Simulation summary

Within r2SCAN, Pt6Zn5Si (space group Immm) is found to have a volume-specific absorption cross-section σ<sub>abs</sub>/V of a small sphere in H₂O (400–700 nm) of 19 μm²/μm³ and a volume-specific absorption cross-section σ<sub>abs</sub>/V of a small sphere in H₂O (700–1350 nm) of 5.4 μm²/μm³. Within r2SCAN, ordered Ba<sub>1.5</sub>Ca<sub>1.5</sub>CrN<sub>4</sub> (space group P2<sub>1</sub>2<sub>1</sub>2<sub>1</sub>) is found to have an occupation n_5p per Ba atom of 5.9, a Ba 5p-band center vs. VBM (occupied states) of -11.80 eV, an occupation n_3d per Cr atom of 4.4, a Cr 3d-band center vs. VBM (occupied states) of -3.08 eV, an occupation n_2p per N atom of 4.4 and a N 2p-band center vs. VBM (occupied states) of -1.84 eV. LaMg2Ge2 (space group P4/mmm) was studied in r2SCAN, where its volume-specific absorption cross-section σ<sub>abs</sub>/V of a small sphere in H₂O (400–700 nm) equals 14 μm²/μm³ and its volume-specific absorption cross-section σ<sub>abs</sub>/V of a small sphere in H₂O (700–1350 nm) equals 6.5 μm²/μm³. ordered PdIn<sub>0.5</sub>Al<sub>0.5</sub> (space group P4/mmm) was studied in r2SCAN, where its mean atoms-in-molecules (AIM) basin volume for Pd equals 20.1 Å^3, its mean atoms-in-molecules (AIM) basin volume for In equals 16.9 Å^3 and its mean atoms-in-molecules (AIM) basin volume for Al equals 6.3 Å^3. Na<sub>2</sub>BiInO<sub>4</sub> (space group P2/m) was studied in r2SCAN, where its calculated energy gap equals 2.22 eV. Li4Cr3VO8 (space group P2/m) was studied in r²SCAN+U shifted to the HSE06 gap, where its static index of refraction (electronic only) equals 2.03, its ε<sub>inf</sub> equals 4.11, its n at 589 nm equals 2.07, its static electronic birefringence equals 0.164, its birefringence value (Δn) at λ = 589 nm equals 0.184 and its Abbe number equals 32. Within r2SCAN, TiV<sub>3</sub>C<sub>2</sub>P<sub>2</sub> (space group P3m1) is found to have a G of 157 GPa, a Young's modulus of 382 GPa, a Poisson coefficient of 0.22, a ρ of 5.23 g/cm³, a B of 225 GPa and a universal elastic anisotropy (A<sub>U</sub>) of 0.38. CaLa<sub>2</sub>O<sub>4</sub> (space group Pnma) was studied in r2SCAN, where its ρ equals 5.71 g/cm³. AuZr2O2 (space group I4/mmm) was studied in r2SCAN, where its average volume per atom equals 14.9 Å^3/atom. Ti10Ga3Sb3 (space group P-62m) was studied in r2SCAN, where its unscreened free-carrier plasma energy ħω_p equals 2.14 eV, its lowest principal unscreened plasma frequency equals 1.81 eV, its lowest plasmon excitation energy equals 17.31 eV, its LSPR quality factor −ε′/ε″ (λ = 633 nm) equals 0.07, its solar absorptance α<sub>s</sub> (opaque) equals 46 % and its visible transmittance T<sub>vis</sub> at a film thickness of 10 nm equals 27 %. CaCuGe (space group P63/mmc) was studied in r2SCAN, where its net magnetization equals 0.062 T and its Fermi-level spin polarization equals -47 %. Within r2SCAN, Ca<sub>2</sub>AgZn<sub>5</sub> (space group Cmcm) is found to have a real relative permittivity (n² − k²) at 633 nm of -17 and an imaginary dielectric function ε<sub>2</sub>(633 nm) of 14. Within r²SCAN+rVV10, C<sub>13</sub>H<sub>15</sub>F<sub>5</sub>OZn (space group P-1) is found to have a mean atoms-in-molecules (AIM) basin volume for Zn of 14.5 Å^3, a mean atoms-in-molecules (AIM) basin volume for H of 7.0 Å^3, a mean atoms-in-molecules (AIM) basin volume for C of 8.5 Å^3, a mean atoms-in-molecules (AIM) basin volume for O of 13.4 Å^3 and a mean atoms-in-molecules (AIM) basin volume for F of 15.7 Å^3. Sr<sub>4</sub>MnPdO<sub>8</sub> (space group Cmmm) was studied in r²SCAN+U, where its formation energy per atom equals -2.42 eV per atom. ScTi2Ru (space group Immm) was studied in r2SCAN, where its partial DOS of Sc 3d states at E<sub>F</sub> per eV and Sc atom equals 0.35, its partial DOS of Ti 3d states at E<sub>F</sub> per eV and Ti atom equals 0.86 and its partial DOS of Ru 4d states at E<sub>F</sub> per eV and Ru atom equals 0.15. CuPt-ordered Ga<sub>0.5</sub>Al<sub>0.5</sub>As (space group R3m) was studied in r2SCAN, where its electric field gradient V<sub>zz</sub> at Ga equals 0.107 ×10²¹ V/m², its asymmetry parameter η of the Ga EFG tensor equals 0.00, its unsigned quadrupole coupling constant (QCC) of Ga equals 0.441 MHz, its highest nuclear quadrupole resonance frequency of gallium equals 0.221 MHz, its electric field gradient V<sub>zz</sub> at Al equals 0.03 ×10²¹ V/m² and its asymmetry parameter η of the Al EFG tensor equals 0.00.